otherwise clean Si(001)-2×1, strained by +3.0% in its plane, reaction PH2* → PH* + H* (decomposition of an adsorbed fragment; the group's H moves to a surface Si atom that is two bonds from its site, and its P atom bonds to a surface Si atom that is two bonds from its site) at the two atoms of one dimer (Si-PH2 and Si-H), 2.51 nm² cell
functional: HSE06-D3(BJ)//r2SCAN+rVV10
remark: r2SCAN+rVV10 missed its lab check on barriers; a bare dimer is flat rather than buckled in some state; a spin crossing wasn't calculated; on this stretched face a flat dimer may be lower
activation barrier, largest rise from a minimum to a saddle: 1.02 eV

amorphous In-Zn oxide (In:Zn = 1:5), O atom (bonded to 1 In and 3 Zn; 2.67 Å from the defect) at an O vacancy holding one H (charge -1; as H on metal; the missing O was bonded to 1 In and 3 Zn; nearest metals Zn at 1.7 Å, Zn at 1.9 Å, In at 2.1 Å, Zn at 2.6 Å and Zn at 2.9 Å)
functional: LAK on r2SCAN geometries
remark: such values missed their lab check; a learned potential made the glass; it may ionize in a larger cell; metals trap two of the electrons, and in HSE06 such forms are almost never as stable as charge +1
C_Q (e²qQ/h) of ¹⁷O: -2.94 MHz

initially clean anatase TiO2(001) after substitution of 10.9 O atoms per nm², each by 2 F, reaction O(surface) + 2 HF(g) → 2 F(surface) + H2O(g), 1.28 nm² supercell
functional: r2SCAN+rVV10
remark: not checked against measurements; a rebuilt layer, which a real surface needn't reach; the starting surface has a lower form
mean differential reaction energy over the range from zero to this coverage: -1.54 eV
avg. reaction energy, initial coverage 7.0 nm⁻², final coverage as stated: -0.81 eV

RhAl (Pm-3m), Cu migration by the vacancy mechanism, on Rh's site, paired with a vacancy of Rh
functional: r2SCAN
q_Bader(Cu) at the transition state: -0.98 e
Cu magnetic moment at the saddle point: 0 Bohr magnetons
defect relaxation volume in the saddle-point configuration: 2.3 Å³
shortest Cu–Al separation in the transition-state geometry: 2.55 angstrom
shortest Cu–Rh separation in the transition-state geometry: 2.92 angstrom

amorphous In-Ga mixed oxide with a molar In-to-Ga ratio of 2:1, Ga atom (bonded to 5 O; 3.38 Å from the defect) at an O vacancy holding one H (charge +1; as H on metal; the missing O was bonded to 2 In and 2 Ga; nearest metals Ga at 1.8 Å, Ga at 2.6 Å, In at 2.7 Å, Ga at 3.5 Å and Ga at 3.5 Å)
functional: r2SCAN
remark: not checked against measurements; a learned potential made the glass; includes a lasting rearrangement of the glass; without the cell's charged background, about 0.2 eV higher per unit of positive charge; with the core hole its sign may differ
Ga 1s binding energy shift in the initial-state approximation, relative to the Ga mean in the pristine film: -0.12 eV
initial-state gallium 1s core-electron binding energy minus that of the same atom without the defect: -0.04 eV

amorphous multicomponent oxide with In, Ga and Zn cations in a mole ratio of 2:3:1, O atom (bonded to 1 In and 2 Ga at 1.83 to 2.18 Å) (the higher in coupling of 2 such), quenched sample no. 7, free of defects
functional: HSE06 on r2SCAN geometries
remark: such values missed their lab check; a learned potential made the glass
C_Q (e²qQ/h) of ¹⁷O: 4.08 MHz

Sb at the Σ9 symmetric tilt boundary with GB plane (221) and tilt axis [1-10] in bcc Mo, solute on the Mo site 1.1 Å away from the interface plane, boundary area of 0.89 nm² per solute atom
functional: r2SCAN
remark: this method missed its lab check
impurity segregation energy with respect to the substitutional position in bulk Mo (negative = attractive): -0.65 eV

amorphous multicomponent oxide with In, Ga and Zn cations in a mole ratio of 2:1:3, O atom (bonded to 1 Ga and 3 Zn; 3.04 Å from the defect) at an O vacancy (charge 0; the missing O was bonded to 2 In, 1 Ga and 1 Zn; nearest metals In at 2.3 Å, In at 2.4 Å, Zn at 2.5 Å, Ga at 3.0 Å and Zn at 3.2 Å)
functional: r2SCAN
remark: such values missed their lab check; a learned potential made the glass
C_Q (e²qQ/h) of ¹⁷O: -3.38 MHz
quadrupole asymmetry parameter η: 0.36